| Crystal | Symmetry | Case | Functional | Remark | Result |
|---|---|---|---|---|---|
| HfO2 | Pca21 | Al on Hf's site next to interstitial H, charge -1, spin 1/2, about C1 symmetry, nucleus: O with 1 H at 0.98 Å, 1 Al at 1.95 Å and 2 Hf at 2.37 to 2.40 Å, 2.37 Å from the atom with the most spin | DD-PBE0 on HSE06 geometries | this charge is never the stable one; the electron may be partly the host's own | ¹⁷O Fermi contact term -38.6 MHz; anisotropic ¹⁷O hyperfine coupling constant b (A∥ = a + 2b) -1.10 MHz; ¹⁷O NQCC -4.86 MHz; spin-up minus spin-down electron count in the atom's Voronoi cell 0.057 electrons |
| corundum (Al$_{2}$O$_{3}$) | - | gallium–oxygen defect pair ($\mathrm{Ga_{Al}}$–$\mathrm{O_{i}}$), charge -1, spin 1/2, about C1 symmetry, nucleus: O with 3 Al at 1.81 to 1.96 Å and 1 Ga at 1.91 Å, 3.86 Å from the atom with the most spin | DD-PBE0 on HSE06 geometries | this charge is never the stable one | ¹⁷O Fermi contact term -28.0 MHz; anisotropic ¹⁷O hyperfine coupling constant b (A∥ = a + 2b) -7.63 MHz; ¹⁷O NQCC -2.55 MHz; spin-up minus spin-down electron count in the atom's Voronoi cell 0.041 electrons |
| monoclinic ZrO2 | P21/c | Ga on Zr's site next to N on O's site, charge +3, spin 1/2, on the O site with 3 Zr at a mean 2.09 Å, about C1 symmetry, nucleus: O with 1 N at 1.35 Å and 2 Zr at 2.19 to 2.31 Å, 1.35 Å from the atom with the most spin | PBEsol on HSE06 geometries | - | ¹⁷O Fermi contact term -6.62 MHz; anisotropic ¹⁷O hyperfine coupling constant b (A∥ = a + 2b) -21.7 MHz; ¹⁷O NQCC -11.9 MHz; spin-up minus spin-down electron count in the atom's Voronoi cell 0.128 electrons |
| rutile GeO$_{2}$ | - | germanium-site copper, charge +1, spin 2, about C2v symmetry, nucleus: O with 1 Cu at 1.98 Å and 2 Ge at 1.98 to 2.04 Å, 1.98 Å from the atom with the most spin, mean of 2 alike | PBEsol on HSE06 geometries | not a gapped ground state in this method | ¹⁷O Fermi contact term -15.2 MHz; anisotropic ¹⁷O hyperfine coupling constant b (A∥ = a + 2b) -11.8 MHz; ¹⁷O NQCC -0.48 MHz; spin-up minus spin-down electron count in the atom's Voronoi cell 0.594 electrons |
| β-Ga$_{2}$O$_{3}$ | #12 | beryllium–hydrogen defect pair ($\mathrm{Be_{Ga}}$–$\mathrm{H_{i}}$), charge +1, spin 1/2, on the Ga site with 4 O at a mean 1.84 Å, about C1 symmetry, nucleus: O with 3 Ga at 1.87 to 1.99 Å, 2.41 Å from the atom with the most spin | DD-PBE0 on HSE06 geometries | - | ¹⁷O Fermi contact term -50.2 MHz; anisotropic ¹⁷O hyperfine coupling constant b (A∥ = a + 2b) -36.6 MHz; ¹⁷O NQCC 1.59 MHz; spin-up minus spin-down electron count in the atom's Voronoi cell 0.214 electrons |
| zircon-type HfO$_{4}$Si | - | hafnium-site cobalt, charge -2, spin 3/2, about Cs symmetry, nucleus: O with 1 Si at 1.60 Å, 1 Co at 2.05 Å and 1 Hf at 2.16 Å, 2.05 Å from the atom with the most spin | DD-PBE0 on HSE06 geometries | - | ¹⁷O Fermi contact term -16.2 MHz; anisotropic ¹⁷O hyperfine coupling constant b (A∥ = a + 2b) -2.16 MHz; spin-up minus spin-down electron count in the atom's Voronoi cell 0.029 electrons |
| hexagonal La2O3 | P-3m1 | Fe on La's site, charge +2, spin 7/2, about Cs symmetry, nucleus: O with 1 Fe at 1.91 Å and 3 La at 2.36 to 2.43 Å, 1.91 Å from the atom with the most spin | DD-PBE0 on HSE06 geometries | - | ¹⁷O Fermi contact term -8.56 MHz; anisotropic ¹⁷O hyperfine coupling constant b (A∥ = a + 2b) -1.91 MHz; ¹⁷O NQCC -1.97 MHz; spin-up minus spin-down electron count in the atom's Voronoi cell 0.194 electrons |
| HfO$_{4}$Zr | #7 | gallium–nitrogen defect pair ($\mathrm{Ga_{Hf}}$–$\mathrm{N_{O}}$), polar orthorhombic phase, Hf and Zr in alternate (001) planes, charge +3, spin 1/2, on the O site with 1 Hf and 2 Zr at a mean 2.11 Å, about C1 symmetry, nucleus: O with 1 Ga at 1.88 Å, 2 Zr at 2.17 to 2.27 Å and 1 Hf at 2.25 Å, 2.83 Å from the atom with the most spin | DD-PBE0 on HSE06 geometries | - | ¹⁷O Fermi contact term -2.44 MHz; anisotropic ¹⁷O hyperfine coupling constant b (A∥ = a + 2b) -2.18 MHz; ¹⁷O NQCC -2.23 MHz; spin-up minus spin-down electron count in the atom's Voronoi cell 0.012 electrons |
| MgO | - | fluorine–vacancy defect pair ($\mathrm{F_{O}}$–$\mathrm{V_{Mg}}$), charge +1, spin 1, about Cs symmetry, nucleus: O with 6 Mg at 2.06 to 2.14 Å, 2.94 Å from the atom with the most spin, mean of 3 alike | DD-PBE0 on HSE06 geometries | HSE06, which gave the structure, may spread the hole too far | ¹⁷O Fermi contact term -1.23 MHz; anisotropic ¹⁷O hyperfine coupling constant b (A∥ = a + 2b) -2.25 MHz; ¹⁷O NQCC -0.70 MHz; spin-up minus spin-down electron count in the atom's Voronoi cell 0.023 electrons |